Calculated properties

compound & symmetry & method & lowest direct quasiparticle bandgap at the evGW₀ level [eV] & measured \\
\hline
scheelite-type calcium tungstate & - & evGW0 from r²SCAN & 6.90 & - \\
KZnAs & P63/mmc & evGW0 from r²SCAN & 1.47 & - \\
fluorine & Cmce & evGW0 from r²SCAN & 11.33 & - \\
spinel zinc rhodium oxide & - & evGW0 from r²SCAN & 2.56 & band gap = 2.1 eV (normal spinel, approximate; ligand-field gap) \\
C$_3$O$_6$N$_8$ & P2$_1$2$_1$2 & evGW0 from r²SCAN & 6.39 & - \\
Cs$_2$AgAlF$_6$ & Fm$\bar{3}$m & evGW0 from r²SCAN & 8.12 & - \\
Zr3SnO8 & P-43m & evGW0 from r²SCAN & 6.36 & - \\
Bi$_2$MgTe$_4$ & R$\bar{3}$m & evGW0 from r²SCAN & 1.33 & - \\
aluminum selenide & Cc & evGW0 from r²SCAN & 3.74 & band gap = 3.1 eV (α, monoclinic) \\
zirconium pyrophosphate & Pnnm & evGW0 from r²SCAN & 8.16 & - \\
Al5O6(BO3) & Cmc21 & evGW0 from r²SCAN & 8.69 & - \\
schiavinatoite (NbBO$_4$) & - & evGW0 from r²SCAN & 4.59 & - \\